| Compound | Functional | Valence offset (film less substrate) [eV] | Conduction offset (film less substrate) [eV] |
|---|---|---|---|
| I41/a CaMoO4(001) on I41/amd TiO2(112) | r2SCAN+rVV10 with HSE06 band edges | -0.781 | 0.446 |
| cubic ZnS (110)/rhombohedral TeO3 (01-12) | r2SCAN+rVV10 with HSE06 band edges | 2.10 | 2.35 |